| Compound | Space group | Functional | Calculated VBM–CBM gap [eV] |
|---|---|---|---|
| Mn4Y3CaSrNaK2O16 | P-1, triclinic | DFT-r2SCAN | 1.43 |
| Sc3RbTe5 | C2/m, monoclinic | DFT-HSE06 | 1.11 |
| AlCuP4 | P4_2/n, tetragonal | r²SCAN+rVV10 | 0.00 |
| Zn8MgCu15BiGe7S32 | P-4, tetragonal | r²SCANh | 1.34 |